DFT results

1. Y3PdZn2 (P4/mmm, No. 123), (110)-oriented surface, 9.9 Å film: r2SCAN+SOC electronic DOS in a window of about ±0.2 eV centered on the Fermi energy 0.796 states/eV per atom
2. Fe2Ir3 (R-3m, No. 166): PBEsol electronic DOS in a window of about ±0.2 eV centered on the Fermi energy 1.097 states/eV per atom, spin polarization P close to the Fermi level 7.13 %, Voigt–Reuss–Hill shear modulus 179.3 GPa, aggregate Young's modulus Y (VRH) 443.6 GPa, single-crystal elastic constant C11 566.8 GPa, single-crystal elastic constant C12 158.5 GPa
3. Ba2Mg2ScBi4 (C2/m), (001) surface, 7.2 Å film: PBEsol (remark: doubtful) electronic DOS in a window of about ±0.2 eV centered on the Fermi energy 0.517 states/eV per atom
4. CaMg2Zn9 (C2/m), (100) surface, 4.2 Å film: r²SCAN (remark: doubtful) electronic DOS in a window of about ±0.2 eV centered on the Fermi energy 0.447 states/eV per atom
5. Ta4ZnGaC2 (P-6m2, No. 187), (11-20)-oriented surface, 4.6 Å film: HSE06 (remark: doubtful) electronic DOS in a window of about ±0.2 eV centered on the Fermi energy 0.384 states/eV per atom
6. Sr2Au3Ga6 (P-62m, No. 189), (10-10)-oriented surface, 20.3 Å film: HISS electronic DOS in a window of about ±0.2 eV centered on the Fermi energy 0.314 states/eV per atom
7. RhZn2Ga (P63/mmc), (0001) surface, 15.8 Å film: HSE12s electronic DOS in a window of about ±0.2 eV centered on the Fermi energy 0.412 states/eV per atom
8. SrCa2Zn2 (Cmmm, No. 65), (100)-oriented surface, 8.8 Å film: PBEsol (remark: doubtful) electronic DOS in a window of about ±0.2 eV centered on the Fermi energy 1.001 states/eV per atom